Computed values

C3H5CuN4S (P2_1/c, no. 14) by r²SCAN+rVV10 → elastic stiffness C46 -0.1 GPa
IrF5 (C2/c) by r²SCAN+rVV10 shifted to the HSE06 gap → theoretical E_onset − Eg 0.00 eV, E_onset (direct absorption, α = 10/μm) 2.90 eV, α_direct at λ = 589 nm 1.9 per μm, ideal solar cell efficiency η (thickness L = 0.5 μm, direct absorption) 23.7 %